Relaxed structures from a DFT study of Cu(acac) adsorbed on Al/Cu-terminated η2-CuAl(001) (axes b < c < a)

They can include metastable forms and reference structures, such as a clean host or a free molecule. Learned potentials proposed many of the starting structures, and made any amorphous part.

A slab (Al60C5Cu56H7O2), relaxed in rev-vdW-DF2 with the first 80 atoms held:
130
Lattice="11.861 0 0 -5.7262 10.3872 0 0 0 30" pbc="T T F"
Al 3.222 1.439 6
Cu 5.719 1.651 6.026
Al -0.295 3.516 6
Cu 2.202 3.728 6.026
Al 8.048 5.594 6
Cu -1.315 5.806 6.026
Al 4.531 7.671 6
Cu 7.028 7.883 6.026
Al 1.013 9.749 6
Cu 3.511 9.961 6.026
Al 8.217 1.863 6.053
Al 4.699 3.94 6.053
Al 1.182 6.018 6.053
Al -2.335 8.095 6.053
Al 6.008 10.173 6.053
Cu 1.074 1.818 7.314
Cu 9.417 3.895 7.314
Cu 5.9 5.973 7.314
Cu 2.382 8.05 7.314
Cu -1.135 10.128 7.314
Cu 10.333 1.429 7.399
Cu 6.815 3.507 7.399
Cu 3.298 5.584 7.399
Cu -0.219 7.662 7.399
Cu -3.737 9.739 7.399
Al 5.745 1.694 8.638
Al 2.228 3.772 8.638
Al -1.29 5.849 8.638
Al 7.054 7.926 8.638
Al 3.536 10.004 8.638
Al 2.954 0.985 8.86
Al -0.563 3.063 8.86
Al 7.78 5.14 8.86
Al 4.263 7.217 8.86
Al 0.745 9.295 8.86
Al 0.163 0.276 9.083
Al 8.507 2.353 9.083
Al 4.989 4.431 9.083
Al 1.472 6.508 9.083
Al -2.046 8.586 9.083
Cu 7.436 0.541 10.321
Cu 3.919 2.618 10.321
Cu 0.401 4.696 10.321
Cu -3.116 6.773 10.321
Cu 5.227 8.851 10.321
Cu 4.834 0.152 10.406
Cu 1.317 2.229 10.406
Cu -2.201 4.307 10.406
Cu 6.143 6.384 10.406
Cu 2.625 8.462 10.406
Al 9.552 0.107 11.668
Cu 0.189 0.319 11.694
Al 2.686 0.531 11.72
Al 6.035 2.185 11.668
Cu 8.532 2.397 11.694
Al -0.832 2.608 11.72
Al 2.517 4.262 11.668
Cu 5.015 4.474 11.694
Al 7.512 4.686 11.72
Al -1 6.34 11.668
Cu 1.497 6.551 11.694
Al 3.995 6.763 11.72
Al -4.518 8.417 11.668
Cu -2.02 8.629 11.694
Al 0.477 8.841 11.72
Cu 7.404 0.486 12.982
Cu 3.886 2.564 12.982
Cu 0.369 4.641 12.982
Cu -3.148 6.718 12.982
Cu 5.195 8.796 12.982
Cu 4.802 0.097 13.067
Cu 1.284 2.175 13.067
Cu -2.233 4.252 13.067
Cu 6.111 6.33 13.067
Cu 2.593 8.407 13.067
Al 0.214 0.362 14.305
Al 8.557 2.44 14.305
Al 5.04 4.517 14.305
Al 1.523 6.595 14.305
Al -1.995 8.672 14.305
Al 5.781 1.761 14.52
Al 7.094 7.991 14.525
Al 3.579 10.071 14.531
Al 2.268 3.824 14.555
Al -1.257 5.896 14.565
Al 2.995 1.009 14.728
Al 7.781 5.193 14.74
Al 4.292 7.264 14.748
Al 0.774 9.338 14.735
Al -0.553 3.119 14.772
Cu 10.258 1.286 16.085
Cu 6.721 3.366 16.057
Cu 0.671 5.098 16.116
Cu 3.185 5.473 16.07
Cu -0.261 7.513 16.06
Cu -3.818 9.59 16.062
Cu 7.698 0.98 16.163
Cu 4.161 3.054 16.164
Cu -2.854 7.201 16.173
Cu 5.49 9.291 16.178
Al 0.609 0.999 17.147
Al 8.921 3.075 17.106
Al 5.389 5.154 17.097
Al -1.615 9.265 17.118
Cu 3.062 1.105 17.216
Cu 7.847 5.286 17.245
Cu 4.341 7.37 17.247
Cu 0.832 9.453 17.222
Al 5.512 1.305 17.282
Cu -0.469 3.196 17.297
Al 6.822 7.534 17.296
Al 3.281 9.573 17.265
Al -1.563 5.477 17.382
Al 1.834 7.158 17.435
Al 2.079 3.365 17.481
Cu 0.389 5.026 18.663
O 2.24 4.047 19.19
O 1.455 6.728 19.229
H 4.664 3.019 19.701
C 3.11 4.423 20.107
C 2.273 6.775 20.281
H 2.452 8.897 20.345
C 4.069 3.378 20.564
C 3.089 5.71 20.657
H 3.523 2.496 20.936
C 2.239 8.06 21.035
H 4.748 3.75 21.34
H 1.221 8.236 21.424
H 3.763 5.888 21.496
H 2.954 8.076 21.866

A slab (Al60C5Cu56H7O2), relaxed in rev-vdW-DF2 with the first 80 atoms held:
130
Lattice="11.861 0 0 -5.7262 10.3872 0 0 0 30" pbc="T T F"
Al 3.222 1.439 6
Cu 5.719 1.651 6.026
Al -0.295 3.516 6
Cu 2.202 3.728 6.026
Al 8.048 5.594 6
Cu -1.315 5.806 6.026
Al 4.531 7.671 6
Cu 7.028 7.883 6.026
Al 1.013 9.749 6
Cu 3.511 9.961 6.026
Al 8.217 1.863 6.053
Al 4.699 3.94 6.053
Al 1.182 6.018 6.053
Al -2.335 8.095 6.053
Al 6.008 10.173 6.053
Cu 1.074 1.818 7.314
Cu 9.417 3.895 7.314
Cu 5.9 5.973 7.314
Cu 2.382 8.05 7.314
Cu -1.135 10.128 7.314
Cu 10.333 1.429 7.399
Cu 6.815 3.507 7.399
Cu 3.298 5.584 7.399
Cu -0.219 7.662 7.399
Cu -3.737 9.739 7.399
Al 5.745 1.694 8.638
Al 2.228 3.772 8.638
Al -1.29 5.849 8.638
Al 7.054 7.926 8.638
Al 3.536 10.004 8.638
Al 2.954 0.985 8.86
Al -0.563 3.063 8.86
Al 7.78 5.14 8.86
Al 4.263 7.217 8.86
Al 0.745 9.295 8.86
Al 0.163 0.276 9.083
Al 8.507 2.353 9.083
Al 4.989 4.431 9.083
Al 1.472 6.508 9.083
Al -2.046 8.586 9.083
Cu 7.436 0.541 10.321
Cu 3.919 2.618 10.321
Cu 0.401 4.696 10.321
Cu -3.116 6.773 10.321
Cu 5.227 8.851 10.321
Cu 4.834 0.152 10.406
Cu 1.317 2.229 10.406
Cu -2.201 4.307 10.406
Cu 6.143 6.384 10.406
Cu 2.625 8.462 10.406
Al 9.552 0.107 11.668
Cu 0.189 0.319 11.694
Al 2.686 0.531 11.72
Al 6.035 2.185 11.668
Cu 8.532 2.397 11.694
Al -0.832 2.608 11.72
Al 2.517 4.262 11.668
Cu 5.015 4.474 11.694
Al 7.512 4.686 11.72
Al -1 6.34 11.668
Cu 1.497 6.551 11.694
Al 3.995 6.763 11.72
Al -4.518 8.417 11.668
Cu -2.02 8.629 11.694
Al 0.477 8.841 11.72
Cu 7.404 0.486 12.982
Cu 3.886 2.564 12.982
Cu 0.369 4.641 12.982
Cu -3.148 6.718 12.982
Cu 5.195 8.796 12.982
Cu 4.802 0.097 13.067
Cu 1.284 2.175 13.067
Cu -2.233 4.252 13.067
Cu 6.111 6.33 13.067
Cu 2.593 8.407 13.067
Al 0.214 0.362 14.305
Al 8.557 2.44 14.305
Al 5.04 4.517 14.305
Al 1.523 6.595 14.305
Al -1.995 8.672 14.305
Al 5.766 1.754 14.536
Al -1.239 5.904 14.52
Al 7.103 7.995 14.522
Al 3.6 10.08 14.509
Al 2.242 3.811 14.574
Al 7.815 5.187 14.719
Al 4.289 7.257 14.73
Al 0.781 9.296 14.706
Al 2.964 1.039 14.778
Al -0.572 3.107 14.774
Cu 7.658 0.92 16.029
Cu 6.729 3.396 15.971
Cu 3.246 5.43 16.046
Cu 10.172 1.315 16.127
Cu 4.179 3.013 16.096
Cu -0.3 7.483 16.057
Cu 5.482 9.292 16.147
Cu -3.814 9.598 16.086
Cu 0.652 5.078 16.212
Cu -2.847 7.199 16.164
Al 0.564 0.989 17.108
Al 1.895 7.155 17.131
Al -1.602 9.282 17.134
Al -1.609 5.326 17.233
Cu 7.829 5.268 17.192
Cu 4.346 7.372 17.209
Al 6.8 7.49 17.233
Cu 0.858 9.375 17.181
Cu 3.072 1.117 17.322
Cu -0.548 3.164 17.309
Al 3.294 9.626 17.264
Al 5.639 1.261 17.417
Al 2 3.375 17.44
Al 5.348 5.053 17.387
Al 8.59 2.838 17.603
Cu 4.129 2.907 18.665
O 6.084 1.961 18.986
O 5.092 4.633 19.155
C 7.377 2.498 19.35
H 8.171 0.53 19.823
C 6.229 4.74 19.943
C 7.245 3.838 19.973
H 6.065 6.872 20.165
C 8.038 1.51 20.31
H 9.027 1.872 20.632
H 8.08 4.113 20.625
C 6.199 5.971 20.792
H 7.408 1.357 21.205
H 7.116 6.08 21.386
H 5.333 5.934 21.473

A slab (Al60C5Cu56H7O2), relaxed in rev-vdW-DF2 with the first 80 atoms held:
130
Lattice="11.861 0 0 -5.7262 10.3872 0 0 0 30" pbc="T T F"
Al 3.222 1.439 6
Cu 5.719 1.651 6.026
Al -0.295 3.516 6
Cu 2.202 3.728 6.026
Al 8.048 5.594 6
Cu -1.315 5.806 6.026
Al 4.531 7.671 6
Cu 7.028 7.883 6.026
Al 1.013 9.749 6
Cu 3.511 9.961 6.026
Al 8.217 1.863 6.053
Al 4.699 3.94 6.053
Al 1.182 6.018 6.053
Al -2.335 8.095 6.053
Al 6.008 10.173 6.053
Cu 1.074 1.818 7.314
Cu 9.417 3.895 7.314
Cu 5.9 5.973 7.314
Cu 2.382 8.05 7.314
Cu -1.135 10.128 7.314
Cu 10.333 1.429 7.399
Cu 6.815 3.507 7.399
Cu 3.298 5.584 7.399
Cu -0.219 7.662 7.399
Cu -3.737 9.739 7.399
Al 5.745 1.694 8.638
Al 2.228 3.772 8.638
Al -1.29 5.849 8.638
Al 7.054 7.926 8.638
Al 3.536 10.004 8.638
Al 2.954 0.985 8.86
Al -0.563 3.063 8.86
Al 7.78 5.14 8.86
Al 4.263 7.217 8.86
Al 0.745 9.295 8.86
Al 0.163 0.276 9.083
Al 8.507 2.353 9.083
Al 4.989 4.431 9.083
Al 1.472 6.508 9.083
Al -2.046 8.586 9.083
Cu 7.436 0.541 10.321
Cu 3.919 2.618 10.321
Cu 0.401 4.696 10.321
Cu -3.116 6.773 10.321
Cu 5.227 8.851 10.321
Cu 4.834 0.152 10.406
Cu 1.317 2.229 10.406
Cu -2.201 4.307 10.406
Cu 6.143 6.384 10.406
Cu 2.625 8.462 10.406
Al 9.552 0.107 11.668
Cu 0.189 0.319 11.694
Al 2.686 0.531 11.72
Al 6.035 2.185 11.668
Cu 8.532 2.397 11.694
Al -0.832 2.608 11.72
Al 2.517 4.262 11.668
Cu 5.015 4.474 11.694
Al 7.512 4.686 11.72
Al -1 6.34 11.668
Cu 1.497 6.551 11.694
Al 3.995 6.763 11.72
Al -4.518 8.417 11.668
Cu -2.02 8.629 11.694
Al 0.477 8.841 11.72
Cu 7.404 0.486 12.982
Cu 3.886 2.564 12.982
Cu 0.369 4.641 12.982
Cu -3.148 6.718 12.982
Cu 5.195 8.796 12.982
Cu 4.802 0.097 13.067
Cu 1.284 2.175 13.067
Cu -2.233 4.252 13.067
Cu 6.111 6.33 13.067
Cu 2.593 8.407 13.067
Al 0.214 0.362 14.305
Al 8.557 2.44 14.305
Al 5.04 4.517 14.305
Al 1.523 6.595 14.305
Al -1.995 8.672 14.305
Al 5.771 1.778 14.508
Al -1.262 5.908 14.531
Al 7.105 8.012 14.505
Al 3.592 10.086 14.501
Al 2.248 3.805 14.578
Al 7.769 5.179 14.711
Al 4.289 7.268 14.729
Al 3.007 1.001 14.757
Al -0.522 3.102 14.779
Al 0.793 9.372 14.823
Cu 3.198 5.46 16.036
Cu -0.291 7.531 15.981
Cu 10.245 1.295 16.085
Cu 6.708 3.348 16.062
Cu 0.613 5.129 16.099
Cu -2.867 7.182 16.118
Cu 5.503 9.293 16.146
Cu -3.792 9.575 16.094
Cu 7.68 0.962 16.174
Cu 4.144 3.035 16.203
Al 0.602 1.004 17.099
Al 8.916 3.079 17.136
Al 5.357 5.124 17.122
Cu 7.804 5.277 17.181
Cu 4.351 7.372 17.208
Al 6.817 7.521 17.25
Al 3.3 9.572 17.209
Cu 3.049 1.083 17.282
Al 5.481 1.213 17.253
Cu -0.482 3.238 17.32
Al 1.869 7.15 17.342
Al -1.607 5.517 17.433
Al -1.645 9.109 17.369
Cu 0.85 9.384 17.407
Al 2.017 3.405 17.455
Cu 0.614 5.067 18.653
O -1.341 6.066 19.145
O 1.385 6.941 19.075
C 0.819 8.254 19.28
C -1.56 7.304 19.636
C -0.613 8.307 19.621
H -3.702 7.11 19.689
H 2.727 9.011 19.988
H -0.906 9.225 20.142
C -2.876 7.463 20.333
C 1.673 8.985 20.306
H 1.327 10.019 20.454
H -3.064 8.503 20.633
H -2.888 6.822 21.23
H 1.632 8.452 21.274

A slab (Al60C5Cu56H7O2), relaxed in rev-vdW-DF2 with the first 80 atoms held:
130
Lattice="11.861 0 0 -5.7262 10.3872 0 0 0 30" pbc="T T F"
Al 3.222 1.439 6
Cu 5.719 1.651 6.026
Al -0.295 3.516 6
Cu 2.202 3.728 6.026
Al 8.048 5.594 6
Cu -1.315 5.806 6.026
Al 4.531 7.671 6
Cu 7.028 7.883 6.026
Al 1.013 9.749 6
Cu 3.511 9.961 6.026
Al 8.217 1.863 6.053
Al 4.699 3.94 6.053
Al 1.182 6.018 6.053
Al -2.335 8.095 6.053
Al 6.008 10.173 6.053
Cu 1.074 1.818 7.314
Cu 9.417 3.895 7.314
Cu 5.9 5.973 7.314
Cu 2.382 8.05 7.314
Cu -1.135 10.128 7.314
Cu 10.333 1.429 7.399
Cu 6.815 3.507 7.399
Cu 3.298 5.584 7.399
Cu -0.219 7.662 7.399
Cu -3.737 9.739 7.399
Al 5.745 1.694 8.638
Al 2.228 3.772 8.638
Al -1.29 5.849 8.638
Al 7.054 7.926 8.638
Al 3.536 10.004 8.638
Al 2.954 0.985 8.86
Al -0.563 3.063 8.86
Al 7.78 5.14 8.86
Al 4.263 7.217 8.86
Al 0.745 9.295 8.86
Al 0.163 0.276 9.083
Al 8.507 2.353 9.083
Al 4.989 4.431 9.083
Al 1.472 6.508 9.083
Al -2.046 8.586 9.083
Cu 7.436 0.541 10.321
Cu 3.919 2.618 10.321
Cu 0.401 4.696 10.321
Cu -3.116 6.773 10.321
Cu 5.227 8.851 10.321
Cu 4.834 0.152 10.406
Cu 1.317 2.229 10.406
Cu -2.201 4.307 10.406
Cu 6.143 6.384 10.406
Cu 2.625 8.462 10.406
Al 9.552 0.107 11.668
Cu 0.189 0.319 11.694
Al 2.686 0.531 11.72
Al 6.035 2.185 11.668
Cu 8.532 2.397 11.694
Al -0.832 2.608 11.72
Al 2.517 4.262 11.668
Cu 5.015 4.474 11.694
Al 7.512 4.686 11.72
Al -1 6.34 11.668
Cu 1.497 6.551 11.694
Al 3.995 6.763 11.72
Al -4.518 8.417 11.668
Cu -2.02 8.629 11.694
Al 0.477 8.841 11.72
Cu 7.404 0.486 12.982
Cu 3.886 2.564 12.982
Cu 0.369 4.641 12.982
Cu -3.148 6.718 12.982
Cu 5.195 8.796 12.982
Cu 4.802 0.097 13.067
Cu 1.284 2.175 13.067
Cu -2.233 4.252 13.067
Cu 6.111 6.33 13.067
Cu 2.593 8.407 13.067
Al 0.214 0.362 14.305
Al 8.557 2.44 14.305
Al 5.04 4.517 14.305
Al 1.523 6.595 14.305
Al -1.995 8.672 14.305
Al 2.265 3.837 14.53
Al -1.244 5.919 14.524
Al 7.105 7.997 14.519
Al 3.587 10.056 14.534
Al 5.755 1.73 14.576
Al 2.947 1.028 14.726
Al -0.549 3.113 14.744
Al 7.827 5.192 14.75
Al 4.306 7.239 14.735
Al 0.759 9.329 14.749
Cu 6.756 3.376 16.003
Cu 7.695 0.913 16.051
Cu 10.257 1.285 16.062
Cu 3.202 5.444 16.069
Cu -0.299 7.519 16.077
Cu 5.468 9.266 16.112
Cu -3.85 9.614 16.08
Cu 4.174 3.057 16.184
Cu 0.652 5.128 16.181
Cu -2.859 7.203 16.177
Al 5.405 5.12 17.108
Al 1.91 7.253 17.134
Al -1.624 9.319 17.091
Cu 3.027 1.131 17.217
Cu -0.513 3.183 17.23
Cu 4.357 7.361 17.236
Al 1.935 3.309 17.258
Cu 7.862 5.264 17.251
Al -1.558 5.392 17.258
Al 6.809 7.52 17.267
Cu 0.837 9.452 17.269
Al 0.498 0.859 17.438
Al 5.496 1.371 17.428
Al 8.827 2.93 17.388
Al 3.415 9.654 17.472
Cu 7.557 1.07 18.57
O 0.07 0.337 19.104
O 3.489 10.305 19.235
H -3.704 9.019 19.818
C 6.264 9.947 20.127
C 3.79 9.772 20.402
C -4.235 9.566 20.619
H 1.93 8.794 20.747
H 2.084 0.087 20.814
C 5.102 9.51 20.79
C 2.623 9.469 21.28
H 7.787 0.012 21.472
H -4.27 8.942 21.519
H 5.24 8.966 21.724
H 2.919 9.021 22.235

A slab (Al60C5Cu56H7O2), relaxed in rev-vdW-DF2 with the first 80 atoms held:
130
Lattice="11.861 0 0 -5.7262 10.3872 0 0 0 30" pbc="T T F"
Al 3.222 1.439 6
Cu 5.719 1.651 6.026
Al -0.295 3.516 6
Cu 2.202 3.728 6.026
Al 8.048 5.594 6
Cu -1.315 5.806 6.026
Al 4.531 7.671 6
Cu 7.028 7.883 6.026
Al 1.013 9.749 6
Cu 3.511 9.961 6.026
Al 8.217 1.863 6.053
Al 4.699 3.94 6.053
Al 1.182 6.018 6.053
Al -2.335 8.095 6.053
Al 6.008 10.173 6.053
Cu 1.074 1.818 7.314
Cu 9.417 3.895 7.314
Cu 5.9 5.973 7.314
Cu 2.382 8.05 7.314
Cu -1.135 10.128 7.314
Cu 10.333 1.429 7.399
Cu 6.815 3.507 7.399
Cu 3.298 5.584 7.399
Cu -0.219 7.662 7.399
Cu -3.737 9.739 7.399
Al 5.745 1.694 8.638
Al 2.228 3.772 8.638
Al -1.29 5.849 8.638
Al 7.054 7.926 8.638
Al 3.536 10.004 8.638
Al 2.954 0.985 8.86
Al -0.563 3.063 8.86
Al 7.78 5.14 8.86
Al 4.263 7.217 8.86
Al 0.745 9.295 8.86
Al 0.163 0.276 9.083
Al 8.507 2.353 9.083
Al 4.989 4.431 9.083
Al 1.472 6.508 9.083
Al -2.046 8.586 9.083
Cu 7.436 0.541 10.321
Cu 3.919 2.618 10.321
Cu 0.401 4.696 10.321
Cu -3.116 6.773 10.321
Cu 5.227 8.851 10.321
Cu 4.834 0.152 10.406
Cu 1.317 2.229 10.406
Cu -2.201 4.307 10.406
Cu 6.143 6.384 10.406
Cu 2.625 8.462 10.406
Al 9.552 0.107 11.668
Cu 0.189 0.319 11.694
Al 2.686 0.531 11.72
Al 6.035 2.185 11.668
Cu 8.532 2.397 11.694
Al -0.832 2.608 11.72
Al 2.517 4.262 11.668
Cu 5.015 4.474 11.694
Al 7.512 4.686 11.72
Al -1 6.34 11.668
Cu 1.497 6.551 11.694
Al 3.995 6.763 11.72
Al -4.518 8.417 11.668
Cu -2.02 8.629 11.694
Al 0.477 8.841 11.72
Cu 7.404 0.486 12.982
Cu 3.886 2.564 12.982
Cu 0.369 4.641 12.982
Cu -3.148 6.718 12.982
Cu 5.195 8.796 12.982
Cu 4.802 0.097 13.067
Cu 1.284 2.175 13.067
Cu -2.233 4.252 13.067
Cu 6.111 6.33 13.067
Cu 2.593 8.407 13.067
Al 0.214 0.362 14.305
Al 8.557 2.44 14.305
Al 5.04 4.517 14.305
Al 1.523 6.595 14.305
Al -1.995 8.672 14.305
Al 5.789 1.769 14.511
Al 2.265 3.839 14.521
Al 3.576 10.069 14.522
Al -1.272 5.905 14.58
Al 7.095 7.972 14.577
Al 2.983 1.036 14.747
Al -0.524 3.104 14.749
Al 4.281 7.271 14.749
Al 0.776 9.344 14.745
Al 7.813 5.196 14.763
Cu 10.263 1.28 16.061
Cu 6.731 3.363 16.072
Cu 3.201 5.45 16.061
Cu -0.326 7.564 16.082
Cu -3.77 9.597 16.084
Cu 7.701 0.979 16.161
Cu 4.174 3.061 16.16
Cu 0.651 5.137 16.17
Cu -2.846 7.23 16.214
Cu 5.493 9.283 16.168
Al 0.6 0.974 17.12
Al 8.946 3.064 17.106
Al 5.399 5.157 17.108
Al 1.873 7.227 17.12
Cu 3.047 1.144 17.245
Al 5.484 1.252 17.221
Cu 0.842 9.452 17.241
Cu -0.463 3.205 17.253
Al 2.002 3.385 17.298
Cu 7.852 5.26 17.256
Cu 4.339 7.373 17.253
Al 3.308 9.62 17.299
Al -1.476 5.459 17.404
Al 6.8 7.574 17.396
Al -1.659 9.237 17.498
Cu -3.039 6.909 18.743
O -1.975 8.691 19.256
H 0.043 10.227 20.131
H 4.275 0.782 20.158
C -1.721 9.076 20.489
O -3.323 6.515 20.637
C -0.926 10.331 20.649
C -2.92 7.173 21.64
C -2.157 8.375 21.601
H 4.971 0.185 21.704
H -1.883 8.803 22.564
H -2.981 5.561 23.046
C -3.304 6.611 22.988
H 7.46 6.613 23.075
H -2.875 7.175 23.825
